Calculated properties

CoPt2NiSi2 [R3m] | PBEsol | DOS within ~0.2 eV of EF 0.329 states/eV per atom
Ge3SiO8 [C2], neutral vacant germanium site (site 2 of 2), 24-atom host supercell, chemical potentials taken from the elemental phases | PBE+D3(BJ) (remark: doubtful: it includes the strain energy of another functional's geometry) | formation energy E_f 8.36 eV
rock-salt ZnO [Fm-3m], (0 0 1)-oriented surface, 13.0 Å slab | r²SCAN | ionization potential 5.38 eV; vs experimental value: ZnO (P63mc): ionisation energy 7.82 eV (photoemission threshold)
YLuO3 [P3m1] | r²SCAN | calculated band gap 4.75 eV
Ga2AlN2P [Cm], tin at the phosphorus position (site 1 of 2), sublattice concentration 1/6 | LDA (remark: doubtful: it includes the strain energy of another functional's geometry) | energy of substitution 3.39 eV
Cd2Cl3Br [P3m1], O substituting for Br, 1 in 4 | PBEsol+D3(BJ) | total spin moment per cell 1 Bohr magnetons | maximum site-projected spin moment 0.848 Bohr magnetons
Mg2CdZnO4 [R-3m], (11-20)-oriented surface, 4.6 Å slab | PBEsol | workfunction 4.44 eV
Cd2AsBr [P3m1], (11-20)-oriented surface, 6.2 Å slab | PBE | ionization potential 5.06 eV
β-Hg [I4/mmm], (1 1 0)-oriented surface, 13.4 Å slab | LDA (remark: doubtful: it includes the strain energy of another functional's geometry) | E_surf 0.40 J/m^2
In2Se5, two-dimensional (2D) nanosheet | AM05 | ionization potential 5.36 eV
PbSnSSe [R3m], (11-20)-oriented surface, 6.4 Å slab | PBEsol | E_surf 0.50 J/m^2
WNbS3Te [P3m1], chlorine at the sulfur position (site 2 of 3), sublattice concentration 1/12 | PBE+D3(BJ) (remark: doubtful) | DOS within ~0.4 eV of EF 0.623 states/eV per atom
portlandite CaH2O2, two-dimensional (2D) nanosheet, N = 2 layers | PBE+D3(BJ) | thickness t measured between outermost atomic centres 9.020 angstrom | average layer spacing d_avg 4.785 angstrom
Sc2H3F3 [R32], O substituting for F, 1 in 12 | PBE | total spin moment per cell 1 Bohr magnetons | maximum site-projected spin moment 0.160 Bohr magnetons
MgCdSe2 [R-3m], (11-20)-oriented surface, 7.9 Å slab | PBEsol | E_surf 0.61 J/m^2
BiI [P-1], bromine at the iodine position (site 4 of 4), sublattice concentration 1/16 | PBE+D3(BJ) | cell parameter a 4.376 angstrom | cell length b 7.468 angstrom | cell parameter along the c axis 19.89 angstrom | mean dopant–neighbour distance over the 2 closest atoms 2.957 angstrom | volume change per atom -0.704 %
BaSrZrSnO6 [Pmmm] | PBEsol | mean atomic volume 14.0 Å3/atom
Hg2AsI [R3m], (11-20) surface, 6.7 Å film | LDA | nearest-neighbor distance averaged over all atoms 2.564 angstrom | geometric slab thickness excluding atomic radii 5.003 angstrom | minimum nearest-neighbour distance 2.473 angstrom
Si4SnGe3 [P-43m] | PET-OMat-S (machine-learned potential) | formation energy per atom 0.08 eV per atom
Ga3Se2S [Cm] | LDA | calculated band gap 0.71 eV
NiPS3 [C2/m], two-dimensional (2D) nanosheet, 1L | MACE-MPA-0 (machine-learned potential) (remark: not the ground state; doubtful: it includes the strain energy of another functional's geometry) | formation energy per atom -0.21 eV per atom
La2CdSnO6 [P2_1/c] | PBEsol | cell parameter a 8.299 angstrom | cell length b 5.694 angstrom | cell parameter along the c axis 5.975 angstrom | density 7.115 g/cm3 | nearest-neighbor distance averaged over all atoms 2.145 angstrom | conventional-cell β 90.18 degrees
MoN [P6_3/mmc], oxygen at the nitrogen position, 6.25% O doping | PBEsol | cell parameter a 2.832 angstrom | cell parameter along the c axis 11.34 angstrom | mean dopant–neighbour distance over the 6 closest atoms 2.211 angstrom | volume change per atom 0.350 %
RuCuAl4 [I422], neutral Cu vacancy, 24-atom cell, from the pure elements | PBE (remark: doubtful: it includes the strain energy of another functional's geometry) | formation energy E_f 0.94 eV